Calculated properties

Fe11Si in Cmmm, (010) surface, 17.7 Å film by DFT-PBEsol → surface formation energy 3.06 J/m^2
Y3Ge2 in P4/mbm, (100) surface, 11.3 Å film by GAM (remark: doubtful: it includes the strain energy of another functional's geometry) → surface formation energy 1.35 J/m^2
HfNi2Si2 in P4/nmm, (100) surface, 5.5 Å film by DFT-HSE06 (remark: doubtful: it includes the strain energy of another functional's geometry) → surface formation energy 2.23 J/m^2
Cu2ZnSiS3Se in No. 8, (010) slab, 14.8 Å thick layer by SCAN+rVV10 (remark: doubtful: it includes the strain energy of another functional's geometry) → surface formation energy 0.72 J/m^2
Na2CdSiSe4 in No. 82, (100) slab, 10.0 Å thick layer by DFT-PBEsol → surface formation energy 0.26 J/m^2
BaAu5 in No. 191, (10-10) slab, 4.0 Å thick layer by DFT-r2SCAN → surface formation energy 1.02 J/m^2
Na2Li2SrP2 in No. 166, (11-20) slab, 8.8 Å thick layer by rev-vdW-DF2 (remark: doubtful: it includes the strain energy of another functional's geometry) → surface formation energy 0.76 J/m^2
Nb2Sn3 in No. 64, (001) slab, 10.6 Å thick layer by HSE03 (remark: doubtful: it includes the strain energy of another functional's geometry) → surface formation energy 1.45 J/m^2
ZrAu3 in No. 59, (100) slab, 4.8 Å thick layer by r2SCAN+SOC (remark: doubtful: it includes the strain energy of another functional's geometry) → surface formation energy 1.19 J/m^2
Mg2HfGa5 in No. 139, (100) slab, 6.0 Å thick layer by HISS (remark: doubtful: it includes the strain energy of another functional's geometry) → surface formation energy 1.06 J/m^2
La2NiAgZn in No. 11, (010) slab, 9.0 Å thick layer by HISS+SOC (remark: doubtful: it includes the strain energy of another functional's geometry) → surface formation energy 0.97 J/m^2
BaCa6 in No. 148, (10-10) slab, 14.2 Å thick layer by DFT-PBEsol → surface formation energy 0.50 J/m^2